DFT results

r2SCAN+rVV10 gives a copper-for-silicon substitution (Cu_Si) (next to 8 Mo and 2 Si) in pentamolybdenum trisilicide (C2/c) (site fraction 1/12) a substitution energy of 1.1 eV. SevenNet-l3i5 (machine-learned potential) gives Pd8Al2Sb (C2/m) a cell volume per atom of 16 Å^3/atom. DFT-r2SCAN gives K substituting for Ba in BaIrF6 (R-3m) (1 in 8) (remark: doubtful: the run may have ended in a false, metastable or unconverged electronic or spin state) a substitution energy of 3.9 eV. DFT-r2SCAN predicts that neutral tin on the indium site (Sn_In) in In2SnMoO8 (Cmmm) (24-atom supercell) has an average outward movement of the atoms coordinating the defect site of -0.071 Å and a maximum host-atom displacement of 0.081 Å. r2SCAN+D3(BJ) predicts that a 2D sheet of Sn3S3Se2Te (Cm) (thickness of 2 layers) has a cleavage energy E_cl of 0.3 J m-2. DFT-HSE06 gives the (10-10) surface of Y6Ga2Al (P-62m) (6.7 Å film) an electronic density of states near the Fermi level (within about 0.2 eV) of 0.875 states/eV per atom. DFT-r2SCAN gives a neutral missing copper atom (V_Cu) (site 5 of 6) in Mg3Cu8Zn (Cm) (36-atom supercell) an average outward movement of the atoms coordinating the defect site of -0.054 Å and a maximum host-atom displacement of 0.107 Å. DFT-r2SCAN predicts that neutral tin on the niobium site (Sn_Nb) (next to 6 Sn and 8 V) in Nb3V4Sn2 (P-3m1) (36-atom supercell) has an average outward movement of the atoms coordinating the defect site of 0.031 Å and a maximum host-atom displacement of 0.089 Å. HSE12 predicts that a 2D sheet of InGeTe3 (P-31m) (thickness of 2 layers) (remark: doubtful) has a harmonic mean of the directional hole effective masses of 0.262 m₀. HISS predicts that a (11-20)-oriented SnGe4S2Se3 surface (R3m) (thickness t = 5.9 Å) (remark: doubtful: the cells may differ in a second way, such as a distortion that only some of them made, so their differences needn't come from the stated change) has an electron affinity χ of 4.0 eV. DFT-PBEsol gives Fe2Co3PtNi2 (Cmmm) an isotropic aggregate V_P of 5.866 km/s, a polycrystalline shear wave velocity of 3.152 km/s and an elastic Debye temperature θ_D of 467.2 K. WC predicts that an iridium-for-palladium substitution (Ir_Pd) in palladium diselenide (Pbca) (site fraction 1/8) (remark: doubtful: it includes the strain energy of another functional's geometry) has a substitution energy of -0.1 eV. DFT-PBEsol gives a (11-20)-oriented CaZnGe surface (P63/mmc) (thickness t = 4.2 Å) an E_surf of 1.1 J m-2. DFT-HSE06 predicts that a cadmium-for-copper substitution (Cd_Cu) in Pt4Cu (C2/m) (site fraction 1/6) (remark: doubtful: the average over energy may be far from the value at the Fermi level itself, and can even change the other way) has an electronic density of states near the Fermi level (within about 0.4 eV) of 0.643 states/eV per atom. r2SCAN+rVV10 predicts that a (010)-oriented Sc2Ga3AlN6 surface (Cmmm) (thickness t = 12.8 Å) has an electron affinity χ of 3.1 eV. optB88-vdW predicts that a phosphorus-for-nitrogen substitution (P_N) (site 1 of 4) in InAl2N2As (Cm) (site fraction 1/12) has an electronic density of states near the Fermi level (within about 0.4 eV) of 0.051 states/eV per atom.